{"compound": "BaZnF4", "space_group": "Cmc21", "method": "HSE06", "calculated direct band gap [eV]": 7.16, "calculated E_gap with SO coupling [eV]": 7.02, "volumetric mass density [g/cc]": 5.07, "decomposition energy (negative if stable) [meV per atom]": 2}
{"compound": "tetragonal NaZnAs", "space_group": "P4/nmm", "method": "HSE06", "calculated direct band gap [eV]": 1.30}